Within r²SCAN+rVV10, C28H36N2O4S2 (space group No. 2) is found to have a me* (DOS) of 3.4 m₀, a conduction band effective density of states Nc at room temperature of 1.5e+20 per cm³, a ΔE to next CB of 0.66 eV, a hole effective mass mh* of 4.2 m₀, a hole density-of-states effective mass of 3.9 m₀ and an effective density of states at the valence band edge at room temperature of 1.9e+20 per cm³.

Within r2SCAN, La12Co7Al (space group No. 148) is found to have a K0 of 28 GPa.